Simulation summary

We ran LDA on Er-doped rutile TiO2 with 1 Er replacing Ti and 1 interstitial H per 8 formula units (lowest arrangement found, stress-free, space group P1, the ideal rutile cell's axes a ≤ b) (remark: not checked against measurements) and found that its lattice parameter a is 4.550 Å, its lattice constant b is 4.708 Å, its unit-cell edge length c is 2.989 Å, its cell volume divided by the number of formula units is 31.98 Å³ and its largest absolute difference between a cell angle and 90° is 2.4 °.
When the etch step (*Si)SiCl3 + HF(g) + H2O(g) → *SiH + H2O(g) + SiCl3F(g) (HF breaking the last Si-Si back bond, with H2O as the proton's relay) on Si(111) with every top Si atom bearing a single H (1.15 nm² cell) is calculated with ωB97M-V//r2SCAN+rVV10 with a CCSD(T) cluster correction (remark: not checked against measurements), the co-adsorption energy of both molecules before reaction (negative if bound) is -0.70 eV, the reaction energy at infinite separation of both reactants and products is -0.93 eV, the reaction energy to the adsorbed products, referenced to the separated reactants, excluding desorption is -1.36 eV and the total desorption energy of both gaseous products is 0.42 eV.
We ran ωB97M-V//ωB97X-D3(BJ) on gaseous Mo(NMe2)3 (name: tris(dimethylamido)molybdenum) (remark: not checked against measurements) and found that its vertical IP is 7.18 eV, its EA (vertical) is 0.10 eV, its adiabatic electron affinity is 0.24 eV and its anion vertical electron detachment energy (VEDE) is 0.24 eV.
When a surface Mo atom (bonded to H and 10 Mo, and to C of the adsorbate; level with the adsorbate-free surface's top heavy atom) beside intact adsorbed CoCp2 on bare Mo(110) (coverage 0.89 per nm²) is calculated with PBEsol ΔSCF on r2SCAN+rVV10 geometries (remark: its lab check passed, but had no case like this; partly dissociated, with a bond stretched by over 18%), the binding energy E_b of the molybdenum 3d5/2 level with respect to the Fermi energy after calibration to one experimental line is 227.73 eV and the ΔBE(Mo 3d5/2) vs. the substrate peak is -0.16 eV.
When an ordered monolayer of the phosphonic acid C2H7O3P (R-PO(OH)2 → RPO3H* + H*, R = ethyl, H* on a surface anion) on adsorbate-free anatase TiO2(101) (2.58 molecules per nm², 1 per cell) is calculated with optB88-vdW on rev-vdW-DF2 geometries (remark: not checked against measurements), the grafting energy per molecule from the vapour onto the ungrafted surface (favourable when negative) is -2.52 eV.
When a Zn atom (bonded to 4 O; 3.67 Å from the defect) at an O vacancy holding two H (charge 0; as two H on metals; the missing O was bonded to 1 In, 1 Ga and 1 Zn; nearest metals Zn at 1.5 Å, Ga at 2.0 Å, In at 2.2 Å, Ga at 2.8 Å and Zn at 3.7 Å) in a-InGaZnO (In:Ga:Zn = 2:1:1) is calculated with r2SCAN (remark: such values missed their lab check; a learned potential made the glass), the nuclear quadrupole coupling constant C_Q of ⁶⁷Zn is 25.4 MHz and the EFG tensor asymmetry is 0.67.
We ran r2SCAN+rVV10 on the reaction 1/2 N2(g) → N(surface) on germanium (100) surface, initially bare with p(2×2) buckled dimers, with 12.5 × 10¹⁴ N atoms/cm² adsorbed (1.28 nm² cell) (remark: this method missed its lab check on metals; a rebuilt layer, which a real surface needn't reach) and found that its integral reaction energy at this coverage, averaged from zero coverage is 0.03 eV and its average ΔE of reaction over the coverage range from 9.4 per nm² to the present coverage is -0.07 eV.
When carbon replacing oxygen in beta-Ga2O3 in #12 (charge +4, on the O site with 3 Ga at 1.84 to 1.94 Å, atom: C with 3 O at 1.28 to 1.30 Å, part of the defect) is calculated with r2SCAN, the QTAIM atomic charge of C in the ground state is 2.32 e.
When the elementary step CH2C(O)N* + * → CH2CN* + O* on Cu(111) is calculated with rev-vdW-DF2 (remark: this method missed its lab check), the transition-state energy relative to the adsorbed reactant is 0.85 eV.
When gaseous VO2F⁻ (doublet, anion of: fluorodioxovanadium) is calculated with ωB97X-D3(BJ), the harmonic vibrational frequency of mode 1 of 6 (ascending order) is 120 1/cm, the harmonic vibrational frequency of mode 2 of 6 (ascending order) is 228 1/cm, the harmonic vibrational frequency of mode 3 of 6 (ascending order) is 322 1/cm, the harmonic vibrational frequency of mode 4 of 6 (ascending order) is 603 1/cm, the harmonic vibrational frequency of mode 5 of 6 (ascending order) is 980 1/cm and the harmonic vibrational frequency of mode 6 of 6 (ascending order) is 1004 1/cm.
When the (100) ScAl3 surface in #221 (outer planes as cut: Al2/AlSc/Al2/AlSc at depths of 0.0/2.0/4.1/6.1 Å) is calculated with RPBE//rev-vdW-DF2 (remark: not checked against measurements), the surface energy per unit area (at mid-range chemical potentials) is 1.22 J/m².
We ran HISS on an oxygen vacancy next to lanthanum replacing hafnium in monoclinic HfO2 in #14 (on the O site with 3 Hf neighbours at a mean 2.08 Å, net spin 0 μB at charge +1 and 1 μB at charge 0) (remark: such barriers missed their lab check, and real ones can be far lower) and found that its classical electron-capture energy barrier from the crossing of the configuration-coordinate curves, initial charge +1 is 0.09 eV and its nonradiative electron capture barrier in the Marcus approximation, charge state +1 before capture is 0.08 eV.